Simulation summary

According to r2SCAN+rVV10 with HSE06 band edges, MgSiN2(010) (Pna2_1)/GaPO4(10-10) (P3_121) has a valence-band edge of MgSiN2 above that of GaPO4 of 4.38 eV and a conduction-band edge of MgSiN2 above that of GaPO4 of 3.25 eV.

According to r2SCAN+rVV10 with HSE06 band edges, AlP(111)A (F-43m)/GaP(111)B (F-43m), coincidence cell 3 (remark: not checked against measurements) has a valence-band edge of AlP above that of GaP of -0.65 eV and a conduction-band edge of AlP above that of GaP of -0.60 eV. Experimentally, the interface of AlP with GaP (zincblende) has a valence band offset of 0.55 eV (GaP's edge is the higher).

According to HSE06, CuGaTe2(103) (I-42d)/CuInTe2(103) (I-42d), coincidence cell 2 (remark: not checked against measurements) has a valence-band edge of CuGaTe2 above that of CuInTe2 of 0.05 eV and a conduction-band edge of CuGaTe2 above that of CuInTe2 of 0.42 eV.

At the HSE06 level, InGaAs2(100) (P-4m2) [zincblende (110)]/AlInP2(100) (P-4m2) [zincblende (110)], coincidence cell 2 (remark: not checked against measurements) shows a valence-band edge of InGaAs2 above that of AlInP2 of 0.79 eV and a conduction-band edge of InGaAs2 above that of AlInP2 of -0.80 eV.

At the r2SCAN+rVV10 with HSE06 band edges level, As2Te3(100) (C2/m)/Sr2Si(001) (Pnma) shows a valence-band edge of As2Te3 above that of Sr2Si of -0.33 eV and a conduction-band edge of As2Te3 above that of Sr2Si of -0.46 eV.

According to r2SCAN+rVV10 with HSE06 band edges, CuInSe2(101) (I-42d)/AgInS2(101) (I-42d) (remark: not checked against measurements) has a valence-band edge of CuInSe2 above that of AgInS2 of 0.62 eV and a conduction-band edge of CuInSe2 above that of AgInS2 of -0.09 eV.

According to HSE06, F-43m ZnTe(110) on I-42d AgInSe2(110) (remark: not checked against measurements) has a valence-band edge of ZnTe above that of AgInSe2 of 0.43 eV and a conduction-band edge of ZnTe above that of AgInSe2 of 1.58 eV.

At the r2SCAN+rVV10 with HSE06 band edges level, P63/mmc WSe2(0001) on I-42d CuBS2(110) shows a valence-band edge of WSe2 above that of CuBS2 of 1.06 eV and a conduction-band edge of WSe2 above that of CuBS2 of -0.26 eV.